* diamond cubic silicon, Se_{Si} center, in the q = +2 charge state: HSE06 (remark: from a small supercell, whose images affect the defect strongly) on-site force constant of Se (in any direction) 8.5 eV/Å²
* 3C-silicon carbide, Se_{C} center, charge state +1, 1 unpaired electron: PBEsol on-site force constant of Se (in any direction) 20.1 eV/Å²
* zinc blende Ge0.5Si0.5, Se_{Ge} center, ordered host, defect in charge state +2: r2SCAN on-site force constant of Se (in any direction) 7.0 eV/Å²
* C (space group Fd-3m), Se on C's site, charge +2: PBEsol (remark: from a small supercell, whose images affect the defect strongly) on-site force constant of Se (in any direction) 50.7 eV/Å²
* zinc-blende InP (space group F-43m), Se on P's site, charge +1: PBEsol on-site force constant of Se (in any direction) 6.7 eV/Å²